Relaxed structures from a DFT study of these cases:
- tricarbonyl(trimethylenemethane)ruthenium adsorbed on a full inhibitor layer of octylphosphonic acid (bound by OctPO3H2 → PC8H18O3* + ½ H2; 5.7 per nm²) on bare Ru(0001)
- the reaction [C8H19O3P]* + Ru(tmm)(CO)3 → [C8H19O3P]Ru(tmm)(CO)2* + CO (Ru(tmm)(CO)3 = tricarbonyl(trimethylenemethane)ruthenium) at a full inhibitor layer of octylphosphonic acid (bound by OctPO3H2 → PC8H18O3* + ½ H2; 5.7 per nm²) on bare Ru(0001)
- the reaction Ru(tmm)(CO)3 → Ru(tmm)(CO)2* + CO* (Ru(tmm)(CO)3 = tricarbonyl(trimethylenemethane)ruthenium) at a full inhibitor layer of octylphosphonic acid (bound by OctPO3H2 → PC8H18O3* + ½ H2; 5.7 per nm²) on bare Ru(0001)
- the reaction Ru(tmm)(CO)3 → C7H5O3Ru* + H* (by C-H scission; Ru(tmm)(CO)3 = tricarbonyl(trimethylenemethane)ruthenium) at a full inhibitor layer of octylphosphonic acid (bound by OctPO3H2 → PC8H18O3* + ½ H2; 5.7 per nm²) on bare Ru(0001)
- tricarbonyl(trimethylenemethane)ruthenium adsorbed on a full inhibitor layer of octylphosphonic acid (bound by OctPO3H2 → PC8H18O3* + ½ H2; 5.7 per nm²), less one molecule per cell, on bare Ru(0001)
- the reaction Ru(tmm)(CO)3 → C7H5O3Ru* + H* (by C-H scission; Ru(tmm)(CO)3 = tricarbonyl(trimethylenemethane)ruthenium) at a full inhibitor layer of octylphosphonic acid (bound by OctPO3H2 → PC8H18O3* + ½ H2; 5.7 per nm²), less one molecule per cell, on bare Ru(0001)
- the reaction Ru(tmm)(CO)3 → Ru(tmm)(CO)2* + CO* (Ru(tmm)(CO)3 = tricarbonyl(trimethylenemethane)ruthenium) at a full inhibitor layer of octylphosphonic acid (bound by OctPO3H2 → PC8H18O3* + ½ H2; 5.7 per nm²), less one molecule per cell, on bare Ru(0001)
- the reaction [C8H18O3P]* + Ru(tmm)(CO)3 → [C8H18O3P]Ru(tmm)(CO)2* + CO (Ru(tmm)(CO)3 = tricarbonyl(trimethylenemethane)ruthenium) at a full inhibitor layer of octylphosphonic acid (bound by OctPO3H2 → PC8H18O3* + ½ H2; 5.7 per nm²), less one molecule per cell, on bare Ru(0001)

They can include metastable forms and reference structures, such as a clean host or a free molecule. Learned potentials proposed many of the starting structures, and made any amorphous part.

A slab (C72H162O27P9Ru100), relaxed in r2SCAN+rVV10 with the first 50 atoms held:
370
Lattice="13.485 0 0 -6.7425 11.6784 0 0 0 35" pbc="T T F"
Ru 0 1.557 6
Ru 2.697 1.557 6
Ru 5.394 1.557 6
Ru 8.091 1.557 6
Ru 10.788 1.557 6
Ru -1.349 3.893 6
Ru 1.348 3.893 6
Ru 4.045 3.893 6
Ru 6.742 3.893 6
Ru 9.439 3.893 6
Ru -2.697 6.229 6
Ru 0 6.229 6
Ru 2.697 6.229 6
Ru 5.394 6.229 6
Ru 8.091 6.229 6
Ru -4.046 8.564 6
Ru -1.349 8.564 6
Ru 1.348 8.564 6
Ru 4.045 8.564 6
Ru 6.742 8.564 6
Ru -5.394 10.9 6
Ru -2.697 10.9 6
Ru 0 10.9 6
Ru 2.697 10.9 6
Ru 5.394 10.9 6
Ru 1.348 0.779 8.126
Ru 4.045 0.779 8.126
Ru 6.742 0.779 8.126
Ru 9.439 0.779 8.126
Ru 12.136 0.779 8.126
Ru 0 3.114 8.126
Ru 2.697 3.114 8.126
Ru 5.394 3.114 8.126
Ru 8.091 3.114 8.126
Ru 10.788 3.114 8.126
Ru -1.349 5.45 8.126
Ru 1.348 5.45 8.126
Ru 4.045 5.45 8.126
Ru 6.742 5.45 8.126
Ru 9.439 5.45 8.126
Ru -2.697 7.786 8.126
Ru 0 7.786 8.126
Ru 2.697 7.786 8.126
Ru 5.394 7.786 8.126
Ru 8.091 7.786 8.126
Ru -4.046 10.121 8.126
Ru -1.349 10.121 8.126
Ru 1.348 10.121 8.126
Ru 4.045 10.121 8.126
Ru 6.742 10.121 8.126
Ru 2.699 1.55 10.232
Ru 8.098 1.554 10.245
Ru -1.353 3.899 10.248
Ru 1.35 3.894 10.23
Ru 4.055 3.901 10.249
Ru -5.399 10.896 10.249
Ru -0.005 1.552 10.253
Ru 5.397 1.556 10.253
Ru 10.789 1.562 10.261
Ru 6.745 3.898 10.261
Ru 9.441 3.904 10.257
Ru -2.697 6.238 10.276
Ru -0.004 6.23 10.252
Ru 2.705 6.226 10.265
Ru 5.399 6.233 10.283
Ru 8.094 6.235 10.278
Ru -4.047 8.556 10.273
Ru -1.36 8.557 10.268
Ru 1.348 8.558 10.257
Ru 4.053 8.559 10.278
Ru 6.742 8.552 10.27
Ru -2.697 10.895 10.255
Ru -0.001 10.893 10.253
Ru 2.702 10.894 10.256
Ru 5.392 10.895 10.256
Ru 2.699 3.103 12.233
Ru 1.36 0.781 12.269
Ru 4.055 0.784 12.285
Ru 6.754 0.784 12.279
Ru 9.444 0.775 12.286
Ru 12.124 0.784 12.295
Ru 0.013 3.126 12.269
Ru 5.396 3.101 12.283
Ru 8.113 3.094 12.264
Ru 10.812 3.146 12.289
Ru 1.329 5.429 12.262
Ru 4.05 5.449 12.31
Ru 6.755 5.445 12.327
Ru -1.342 5.455 12.269
Ru 9.454 5.467 12.326
Ru -0.005 7.776 12.294
Ru 2.695 7.77 12.304
Ru 5.414 7.778 12.342
Ru 8.084 7.785 12.297
Ru -4.053 10.132 12.286
Ru -1.347 10.121 12.288
Ru 1.351 10.099 12.272
Ru 4.049 10.128 12.302
Ru 6.738 10.121 12.278
Ru -2.72 7.791 12.357
O 8.256 3.041 14.32
O 2.714 3.075 14.273
O 1.144 5.365 14.348
O 1.416 10.008 14.348
O -1.324 10.248 14.331
O 6.761 10.227 14.338
O 1.371 0.746 14.404
O 4.197 0.782 14.357
O 6.724 0.769 14.408
O 12.039 0.91 14.412
O 11.067 3.307 14.404
O 0.105 7.679 14.434
O 0.044 2.95 14.545
O 6.897 5.103 14.538
O 3.954 5.335 14.521
O 9.384 5.37 14.51
O 3.966 10.203 14.509
O -4.196 10.274 14.54
O 9.272 0.596 14.585
H 0.756 2.252 14.64
O 5.225 3.231 14.612
H 5.934 3.971 14.626
H 8.298 0.877 14.653
O 2.576 7.436 14.727
O 5.226 8.022 14.668
O -3.16 8.084 14.684
H 4.739 8.918 14.683
H -3.93 9.282 14.727
P 5.436 0.021 14.828
H 3.271 6.696 14.758
P 12.091 2.329 14.926
P 3.794 3.874 14.94
P 8.26 4.429 14.933
P -5.558 11.002 14.907
P 1.157 6.731 14.983
P 2.604 10.711 14.951
H -2.999 5.749 15.455
H -0.623 8.394 15.511
H 6.16 5.709 15.669
O 7.556 7.991 15.803
P -2.568 7.755 16.036
P 6.109 7.758 15.973
O -2.362 6.206 16.124
O -1.203 8.428 16.348
O 5.768 6.289 16.4
C -1.379 11.558 16.627
C 11.967 2.251 16.713
C 3.392 3.599 16.673
H 2.298 3.68 16.671
C 8.247 4.069 16.704
C 0.959 6.417 16.746
C 2.343 10.569 16.719
C -5.882 11.017 16.67
H 6.518 11.175 16.66
H 3.591 2.529 16.809
H 8.95 3.233 16.803
H -0.086 6.109 16.836
H 1.252 10.584 16.814
H -2.447 11.413 16.828
H 10.907 2.036 16.864
H 7.254 3.63 16.868
H 1.554 5.516 16.919
H -0.915 10.6 16.872
H 12.5 1.352 17.032
H 2.644 9.55 16.967
H -5.739 9.989 17.008
H -1.524 4.364 17.201
H -3.649 9.447 17.194
H 5.284 9.698 17.155
H 1.334 1.357 17.305
H 5.546 1.956 17.256
H 4.263 8.271 17.326
C 5.3 8.622 17.329
H -4.494 7.929 17.434
C -3.506 8.385 17.427
H 9.373 0.891 17.464
C 5.913 0.967 17.545
H 7.005 1.016 17.461
H 8.024 6.061 17.512
C 1.478 0.326 17.648
C -1.117 3.431 17.595
H -0.025 3.538 17.605
H 3.802 5.487 17.626
H 0.823 8.413 17.572
H 2.559 0.179 17.732
C 2.942 11.549 17.715
H 4.036 11.534 17.67
H 5.063 4.313 17.848
C 3.975 4.422 17.807
C 8.535 5.128 17.761
H 9.607 5.345 17.777
C 1.297 7.459 17.805
H 2.38 7.626 17.827
H 7.013 8.591 18.643
C 5.968 8.26 18.657
H -1.754 8.622 18.671
H 5.994 7.169 18.755
C -2.779 8.253 18.765
H 13.216 0.234 18.893
C 0.817 0.102 19.006
H 4.401 0.645 19.027
C 5.499 0.642 18.98
C -1.64 3.17 19.006
H 10.747 3.151 18.965
H -2.708 7.194 19.041
C 3.361 4.014 19.137
H 2.265 4.068 19.06
H 6.988 4.56 19.136
C 8.083 4.646 19.134
H -0.25 6.813 19.131
H 1.37 11.22 19.132
C 2.467 11.194 19.116
C 0.83 6.993 19.177
H -0.951 11.284 19.202
H 12.141 2.157 19.307
H 3.588 2.959 19.34
H 8.46 3.629 19.309
H 2.739 10.153 19.322
H -5.791 10.727 19.281
H 1.286 6.022 19.407
H -3.497 10.09 19.619
H 5.239 9.948 19.784
H 5.751 2.588 19.885
H -1.547 5.15 19.87
H 4.215 8.524 19.862
H -4.529 8.705 19.942
C 5.261 8.853 19.865
C -3.481 9.022 19.877
H 1.104 2.024 19.956
H 9.473 1.441 20.063
C 6.031 1.546 20.082
H 7.127 1.525 20.093
C -1.209 4.133 20.102
H 3.569 5.922 20.114
H 8.177 6.568 20.103
H 0.646 8.931 20.103
C 9.744 0.391 20.238
H 10.841 0.361 20.243
C 1.298 0.963 20.161
H -0.113 4.18 20.15
H 2.386 0.866 20.268
C 3.824 4.87 20.306
C 8.519 5.541 20.284
H 9.616 5.585 20.315
C 1.125 7.965 20.31
H 4.92 4.835 20.373
H 2.203 8.166 20.356
C 5.905 8.453 21.185
C -2.816 8.836 21.233
H 6.958 8.764 21.183
H -1.769 9.163 21.174
H 5.91 7.358 21.27
H 13.021 0.651 21.354
C 5.488 1.115 21.44
H 4.39 1.151 21.408
H 10.626 3.674 21.402
C 0.625 0.549 21.463
C -1.762 3.693 21.453
H -2.79 7.765 21.473
H 5.742 0.058 21.608
H -1.46 2.653 21.633
H 2.125 4.449 21.554
C 3.221 4.43 21.631
H 6.896 5.055 21.605
C 7.994 5.06 21.628
H -0.417 7.235 21.609
H -5.936 11.157 21.628
H 1.377 11.641 21.579
C 2.475 11.615 21.592
C 0.658 7.439 21.658
H 2.743 10.562 21.738
H 3.484 3.381 21.817
H 8.289 4.012 21.78
H 1.136 6.47 21.849
H -3.506 10.658 22.153
H 5.188 10.149 22.298
H 4.151 8.737 22.389
C 5.202 9.055 22.393
H -4.574 9.285 22.384
C -3.517 9.58 22.361
H 5.715 2.993 22.478
H -1.667 5.574 22.508
H 9.454 1.804 22.648
C 5.972 1.936 22.626
H 0.863 2.389 22.566
C -1.333 4.537 22.644
H 3.374 6.325 22.644
H 0.459 9.344 22.648
C 1.083 1.32 22.691
H 7.068 1.9 22.68
H -0.236 4.583 22.69
H 8.179 6.94 22.663
C 9.725 0.747 22.774
H 10.823 0.722 22.787
H 2.175 1.246 22.78
C 3.661 5.278 22.814
C 8.466 5.891 22.812
C 0.937 8.371 22.828
H 4.758 5.274 22.876
H 9.563 5.88 22.852
H 2.014 8.577 22.888
C 5.835 8.675 23.723
H 6.89 8.98 23.722
C -2.899 9.316 23.725
H -1.847 9.629 23.715
H 5.835 7.582 23.83
H 12.833 0.887 23.878
H 4.285 1.509 23.881
C 5.379 1.451 23.944
H 10.517 3.964 23.911
H -2.893 8.233 23.913
C 0.438 0.81 23.972
C -1.873 3.993 23.96
C 9.192 0.234 24.105
H 8.096 0.271 24.091
H 5.614 0.386 24.073
H -1.555 2.951 24.069
H 1.985 4.802 24.07
C 3.08 4.801 24.139
H 6.811 5.428 24.098
C 7.907 5.398 24.14
H -0.613 7.593 24.082
H -6.088 11.419 24.077
C 0.457 7.805 24.156
H 2.71 10.853 24.205
H 3.367 3.756 24.301
H 8.168 4.341 24.272
H 0.942 6.837 24.328
H -3.642 11.093 24.675
H 5.115 10.39 24.792
H 4.08 8.981 24.915
C 5.129 9.301 24.917
H -4.674 9.691 24.868
C -3.626 10.014 24.865
H 5.633 3.299 25.049
H 0.672 2.62 25.142
H -1.77 5.83 25.112
C 0.901 1.554 25.216
H 9.454 2.067 25.238
C 5.867 2.236 25.152
C -1.435 4.792 25.179
H 3.233 6.696 25.182
H 8.154 7.265 25.212
H 0.25 9.704 25.179
C 9.719 1.008 25.304
H 1.983 1.461 25.348
H 6.95 2.149 25.264
H -0.346 4.811 25.267
C 3.528 5.651 25.319
C 8.4 6.207 25.331
C 0.717 8.728 25.336
H 10.81 0.952 25.361
H 4.617 5.631 25.423
H 9.485 6.129 25.43
H 1.788 8.902 25.475
H 0.422 1.171 26.119
H 5.406 1.881 26.077
H -1.838 4.368 26.101
H 9.315 0.621 26.242
C 5.772 8.945 26.25
C -3.004 9.738 26.226
H 3.097 5.303 26.259
H 7.955 5.865 26.267
H 0.323 8.315 26.267
H 6.81 9.287 26.287
H -1.975 10.102 26.268
H 5.777 7.863 26.406
H -2.982 8.664 26.433
H -3.563 10.22 27.031
H 5.242 9.402 27.087

A slab (C71H150O27P8Ru101), relaxed in r2SCAN+rVV10 with the first 50 atoms held:
357
Lattice="13.485 0 0 -6.7425 11.6784 0 0 0 37.5" pbc="T T F"
Ru 0 1.557 6
Ru 2.697 1.557 6
Ru 5.394 1.557 6
Ru 8.091 1.557 6
Ru 10.788 1.557 6
Ru -1.349 3.893 6
Ru 1.348 3.893 6
Ru 4.045 3.893 6
Ru 6.742 3.893 6
Ru 9.439 3.893 6
Ru -2.697 6.229 6
Ru 0 6.229 6
Ru 2.697 6.229 6
Ru 5.394 6.229 6
Ru 8.091 6.229 6
Ru -4.046 8.564 6
Ru -1.349 8.564 6
Ru 1.348 8.564 6
Ru 4.045 8.564 6
Ru 6.742 8.564 6
Ru -5.394 10.9 6
Ru -2.697 10.9 6
Ru 0 10.9 6
Ru 2.697 10.9 6
Ru 5.394 10.9 6
Ru 1.348 0.779 8.126
Ru 4.045 0.779 8.126
Ru 6.742 0.779 8.126
Ru 9.439 0.779 8.126
Ru 12.136 0.779 8.126
Ru 0 3.114 8.126
Ru 2.697 3.114 8.126
Ru 5.394 3.114 8.126
Ru 8.091 3.114 8.126
Ru 10.788 3.114 8.126
Ru -1.349 5.45 8.126
Ru 1.348 5.45 8.126
Ru 4.045 5.45 8.126
Ru 6.742 5.45 8.126
Ru 9.439 5.45 8.126
Ru -2.697 7.786 8.126
Ru 0 7.786 8.126
Ru 2.697 7.786 8.126
Ru 5.394 7.786 8.126
Ru 8.091 7.786 8.126
Ru -4.046 10.121 8.126
Ru -1.349 10.121 8.126
Ru 1.348 10.121 8.126
Ru 4.045 10.121 8.126
Ru 6.742 10.121 8.126
Ru 8.099 1.556 10.245
Ru 1.353 3.892 10.246
Ru -4.045 8.559 10.248
Ru -1.358 8.563 10.248
Ru -0.002 1.552 10.255
Ru 2.7 1.556 10.254
Ru 5.39 1.563 10.266
Ru 10.787 1.561 10.261
Ru -1.355 3.897 10.25
Ru 4.05 3.896 10.26
Ru 6.741 3.898 10.261
Ru 9.441 3.903 10.263
Ru -2.7 6.232 10.261
Ru -0.004 6.233 10.254
Ru 2.695 6.227 10.266
Ru 5.398 6.233 10.263
Ru 8.098 6.231 10.276
Ru 1.347 8.566 10.261
Ru 4.048 8.554 10.254
Ru 6.742 8.559 10.25
Ru -5.398 10.891 10.257
Ru -2.699 10.904 10.266
Ru 0.003 10.888 10.256
Ru 2.697 10.897 10.259
Ru 5.397 10.892 10.262
Ru 1.355 0.775 12.276
Ru 4.048 0.795 12.315
Ru 6.759 0.778 12.265
Ru 9.445 0.78 12.292
Ru 12.134 0.775 12.289
Ru 0.006 3.121 12.276
Ru 2.693 3.115 12.283
Ru 5.392 3.13 12.312
Ru 8.095 3.102 12.268
Ru 10.806 3.139 12.305
Ru 1.31 5.44 12.272
Ru -1.36 5.475 12.268
Ru 4.052 5.476 12.3
Ru 6.751 5.489 12.318
Ru 9.455 5.48 12.349
Ru -2.711 7.771 12.277
Ru -0.031 7.791 12.302
Ru 2.705 7.771 12.309
Ru 5.418 7.778 12.274
Ru 8.092 7.782 12.283
Ru -4.04 10.099 12.302
Ru -1.353 10.118 12.285
Ru 1.363 10.108 12.305
Ru 4.061 10.085 12.288
Ru 6.736 10.087 12.313
O -1.281 10.272 14.347
O 1.355 0.717 14.391
O 9.46 0.691 14.398
O 12.111 0.838 14.428
O 8.064 3.052 14.353
O 2.713 3.171 14.371
O 11.01 3.192 14.443
O 1.058 5.43 14.355
O 1.539 10.083 14.43
O 4.17 0.801 14.488
O 6.716 0.757 14.489
O 0 2.956 14.549
O 5.269 3.344 14.537
O 3.971 5.433 14.475
O 0.043 7.771 14.471
O -4.19 10.218 14.497
O 4.023 10.155 14.547
O 6.764 10.16 14.473
O 9.354 5.305 14.583
H 6.844 1.712 14.703
H 0.766 2.335 14.668
H 6.121 4.524 14.659
O 6.873 5.246 14.673
H 3.218 6.668 14.683
O 2.55 7.458 14.65
H 4.867 10.642 14.711
P 12.081 2.262 14.945
P 3.888 3.95 14.917
P -5.52 10.979 14.918
P 2.657 10.958 14.931
P -1.388 11.662 14.927
P 8.2 4.419 15.002
P 1.115 6.811 14.964
H -4.048 9.258 14.961
H -0.904 8.316 15.492
H -3.06 5.756 15.558
O -3.909 8.091 15.582
O -2.445 6.172 16.267
O -1.446 8.461 16.35
P -2.779 7.689 16.478
C 12.042 2.159 16.741
C 3.745 3.911 16.715
C 8.204 3.964 16.747
C 1.015 6.553 16.74
H -0.573 10.534 16.742
C -5.505 11.052 16.713
C 2.612 11.063 16.737
C -1.23 11.405 16.702
H 2.91 0.753 16.764
H 8.939 3.15 16.782
H 9.077 0.423 16.949
H 7.226 3.492 16.908
H 1.64 5.671 16.912
H -0.015 6.243 16.941
H 12.648 1.284 16.997
H 11.008 1.898 16.995
H 4.097 2.918 17.01
H 2.677 3.926 16.955
H 4.759 11.153 16.958
H 1.381 1.49 17.141
H 5.509 5.121 17.082
H -5.057 10.113 17.055
H 1.789 10.434 17.085
H -2.202 11.042 17.053
H 6.941 11.021 17.056
H 0.034 3.647 17.238
C 1.973 0.582 17.302
H 7.024 1.158 17.267
H 4.005 5.97 17.32
H -1.614 4.219 17.398
H 2.439 8.041 17.365
H 4.059 9.628 17.436
C 4.496 5.002 17.481
C 3.902 10.71 17.476
C 6.063 0.79 17.64
C -0.969 3.352 17.567
H 9.489 5.405 17.647
H 0.759 8.516 17.59
H 5.4 1.658 17.701
C 1.454 7.673 17.671
C 8.505 4.977 17.835
H 7.784 5.804 17.803
H -3.558 9.103 18.13
C -3.214 8.063 18.182
H -4.087 7.474 18.469
C 2.203 0.354 18.787
H 5.788 9.131 18.832
H 10.381 0.607 18.9
H -1.229 8.528 18.858
H 0.149 10.972 18.938
H -3.898 11.148 18.911
C 3.873 11.213 18.915
C 6.246 0.178 19.028
C -0.939 2.967 19.044
C 4.558 4.679 18.969
H 5.122 3.746 19.099
C 1.518 7.185 19.115
H 1.247 0.079 19.244
H 3.775 1.779 19.218
H -0.335 2.057 19.153
H 9.134 3.419 19.167
C 8.521 4.33 19.215
H 2.186 6.314 19.164
C -2.099 7.968 19.215
H 5.963 11.598 19.181
H 3.546 4.459 19.336
H -1.772 6.927 19.323
H 11.533 2.689 19.369
H 0.532 6.827 19.429
H -1.468 11.48 19.378
H 2.155 2.38 19.531
H 7.513 4.001 19.495
H 6.174 6.019 19.48
H 3.045 10.738 19.455
C 2.793 1.49 19.606
H 0.62 4.317 19.659
H 2.974 8.624 19.715
C 5.178 11.021 19.683
H 7.829 1.438 19.762
H 4.578 6.672 19.792
C 5.647 9.575 19.824
C 5.177 5.754 19.853
C -0.383 4.017 19.992
H -0.999 4.925 19.954
H 10.097 5.562 19.977
C 6.828 1.114 20.074
H 6.218 2.025 20.133
C 2.016 8.244 20.082
H 1.33 9.102 20.074
H 7.77 9.893 20.097
C 9.092 5.247 20.285
H 8.491 6.165 20.34
H 4.863 8.986 20.311
H -2.871 9.557 20.432
C -2.537 8.519 20.566
C 6.938 9.412 20.623
H 7.192 8.346 20.665
H 5.062 11.471 20.675
H -3.413 7.967 20.925
H 3.534 0.144 21.097
C 2.914 1.051 21.059
H 5.862 4.363 21.338
C 5.271 5.289 21.301
H -0.573 9.051 21.258
H 1.922 0.741 21.416
H 0.27 2.571 21.441
C -0.311 3.504 21.426
H 0.787 11.25 21.399
C 6.905 0.474 21.454
H 2.878 6.885 21.504
C 2.189 7.74 21.507
H 9.756 3.688 21.61
C -1.437 8.476 21.614
H 5.904 0.13 21.747
H 4.483 2.387 21.69
C 9.175 4.618 21.667
H 4.268 5.009 21.652
H -1.086 7.441 21.724
H -1.319 3.231 21.766
H 1.234 7.353 21.88
C 3.489 2.07 22.026
H 2.865 2.973 22.032
H 8.172 4.327 22.002
H 6.889 6.552 21.956
C 6.874 9.954 22.048
H 6.695 11.035 22.032
H 1.305 4.779 22.056
H 3.665 9.195 22.105
H 5.296 7.231 22.234
H 8.474 1.706 22.265
C 5.87 6.295 22.271
H -4.474 10.121 22.312
C 0.306 4.488 22.408
H -0.285 5.413 22.425
H -2.667 5.815 22.368
C 7.453 1.403 22.528
H 6.857 2.326 22.544
C 2.71 8.797 22.47
H 2.021 9.651 22.484
H 6.014 9.513 22.569
C 9.803 5.548 22.693
H 9.24 6.491 22.711
C -5.33 9.666 22.812
H 8.343 8.591 22.865
H -2.216 10.045 22.858
C -1.873 9.008 22.97
H -2.742 8.44 23.323
H 4.211 0.602 23.414
C 3.581 1.499 23.435
O 11.429 0.86 23.523
H 2.585 1.153 23.733
H 6.49 4.846 23.729
C 5.907 5.776 23.703
H 0.084 9.542 23.676
H 0.99 3.002 23.802
C 0.41 3.934 23.823
H -5.351 10.047 23.836
C 7.452 0.785 23.919
H 3.546 7.393 23.863
C 2.893 8.274 23.888
H 1.322 11.554 23.905
H 4.892 5.498 24.011
C -0.778 8.959 24.022
H 10.442 4.055 24.104
C 9.858 4.984 24.105
H -0.42 7.925 24.124
H 6.435 0.461 24.169
H 5.11 2.836 24.181
H -0.591 3.657 24.174
H 1.929 7.923 24.272
H 8.846 4.703 24.42
H 2.029 5.234 24.447
H 7.522 7.026 24.432
C 4.118 2.479 24.465
H 4.457 9.65 24.479
C 11.73 0.83 24.628
H 3.468 3.353 24.553
C 6.49 6.776 24.691
H 5.915 7.706 24.688
H 9.003 2.017 24.805
C 1.043 4.916 24.798
H -2.005 6.226 24.83
C 3.476 9.317 24.826
H 0.43 5.816 24.901
H 2.835 10.202 24.877
C 7.966 1.731 24.995
H 7.375 2.65 25.022
C -3.035 5.973 25.098
H -3.609 6.904 25.104
H 1.275 0.389 25.156
H -1.626 10.487 25.269
C -1.222 9.474 25.384
H 4.201 2.021 25.454
H 6.702 10.032 25.524
H 6.49 6.385 25.711
H -2.051 8.857 25.748
H 1.162 4.484 25.794
H 3.592 8.936 25.844
H 7.916 1.277 25.986
C 0.994 0.733 26.143
H -3.025 5.579 26.115
H 0.724 10.131 26.077
C -0.092 9.483 26.404
Ru 12.263 0.779 26.468
H 1.518 1.607 26.51
H 0.32 8.479 26.538
C 6.44 10.412 26.504
C -1.37 2.652 26.814
O -1.404 3.767 27.071
C -6.248 11.451 27.078
C 10.571 0.252 27.186
H 5.933 9.717 27.161
H -0.427 9.839 27.38
O 2.848 11.569 27.652
C -0.011 0.319 28.298
H 0.48 1.185 28.725
H 6.235 11.338 28.999
